DFT results

Calculations on Tl2SrF4 in I4/mmm with vdW-DF-cx yield a ΔHf of -2.7 eV per atom.
Calculations on Zr2N2ClF in P-3m1 with HSE06+D3 yield a volume per atom of 14 Å³/atom.
With band alignment in G0W0 (on r²SCAN's bands), we obtain for the (0001) face of MgGeBr4 in R-3m an ionisation energy of the most stable surface (G₀W₀) of 7.57 eV and a G0W0 electron affinity of 3.67 eV.
Calculations on O in 7 µm thick Si doped to 3 × 10¹⁵ cm⁻³ with VASP (PBE, full mesh) yield an energy of the first level measured from the valence-band edge of 0.900 eV, an EC − ET of the last level of 0.254 eV and a log10 of the current density in the dark of -19.6 A/cm².
Calculations on Yb3Ag2Te4 in F-43m with r²SCAN+rVV10 yield a density of 8.14 g cm⁻³, an energy above the convex hull of competing phases of 37 meV atom⁻¹, a cohesive energy of the solid of 3.78 eV per atom and a Fermi-level density of states of 0.33 per eV per atom.
Calculations on Ge(111) with mixed F/I/OLi termination (1/3 ML each) under −2% strain with DFT (PBEsol) (remark: counted from the hydrogen-terminated face) yield an induced surface stress of -0.440 N/m.
Calculations on 10^18.45 cm⁻³ Be-doped BP from growth at 1100 °C and anion share 1 with VASP (PBEsol with hybrid band edges) yield a log10 of the hole concentration in cm⁻³ of 18.18, a log10 of the compensating charge density in e/cm³ of 16.12 and a supersaturation of the dopant of 0.0836 eV.
Calculations on a solid solution of 3 mol% MgTe in ZnTe, P-doped at a level of 10^18 cm⁻³, grown under hydrogen (10^−1 bar, 500 °C, anion share 0.25) and thermally annealed at 450 °C with VASP (PBEsol) (remark: an upper limit) yield a log10 of the compensating charge density in e/cm³ of 12.
With VASP (PBEsol), we obtain for a crystal of Cu2O with sodium doping of 10^19.6 per cm³, thermally annealed at 550 °C following 1100 °C growth at anion share 1 under hydrogen at 10^−0.5 bar (remark: hydrogen from H2 or its compound with the anion, whichever gives it the lower chemical potential) an acceptor level measured from the valence-band edge of 0.145 eV.
With DFT (PBE), we obtain for the +1% strained Cl-Si(O)-Si-Br surface dimer a strain and steric energy penalty of 0.96 eV per dimer and an electron removal energy of 5.56 eV.
With VASP (PBE+U), we obtain for C in Al23Ga7In6N36 an Et − Ev of 1.308 eV, a log₁₀ of the hole capture rate constant of -9.88 cm³/s, a DLTS signal peak temperature Tp of 676 K and a radiative electron-capture coefficient Cn of 0.287 10⁻¹³ cm³/s.
With r2SCAN meta-GGA, we obtain for InTiAsO6 in P-31c a density of 5.68 g cm⁻³, an energy above the convex hull of competing phases of 29 meV atom⁻¹ and a cohesive energy of the solid of 5.14 eV per atom.